{"formula": "HfCr2Al5", "sg": "C2/m", "case": "Ti substituting for Hf, 1 in 4", "xc": "vdW-DF2", "remark": "doubtful: it includes the strain energy of another functional's geometry", "energy of substitution [eV]": -1.74}
{"formula": "Mo2V2S5Te3", "sg": "P3m1, #156", "case": "Bi(Te) center (site 1 of 3), 1 in 9", "xc": "r2SCAN+rVV10", "energy of substitution [eV]": 1.04}
{"formula": "D03 Cu3Al", "case": "Pb(Al) center, 1 in 8", "xc": "r²SCAN", "energy of substitution [eV]": 2.24}
{"formula": "In3NSb2", "sg": "I-4m2, #119", "case": "Cd(In) center (next to 4 Sb), 1 in 15", "xc": "PET-OMat-S (machine-learned potential)", "energy of substitution [eV]": 0.15}
{"formula": "Ag2SnSiTe4", "sg": "Fmm2", "case": "Al substituting for Sn, 1 in 4", "xc": "r²SCAN", "energy of substitution [eV]": 0.10}
{"formula": "W3MoSSe7", "sg": "Pm", "case": "Bi substituting for Se (site 6 of 7), 1 in 14", "xc": "r²SCAN", "remark": "doubtful: it includes the strain energy of another functional's geometry", "energy of substitution [eV]": 2.33}
{"formula": "Ga7Te10", "sg": "R32", "case": "Sb substituting for Te (site 1 of 5), 1 in 20", "xc": "rev-vdW-DF2", "remark": "doubtful: it includes the strain energy of another functional's geometry", "energy of substitution [eV]": 0.79}
{"formula": "B2 ruthenium aluminide", "case": "Bi(Ru) center, 1 in 16", "xc": "HSE", "energy of substitution [eV]": 1.48}